Within r2SCAN meta-GGA, the (100) surface plane of ZnBeO2 in Pna2_1 is found to have a surface formation energy of 1.20 J m-2.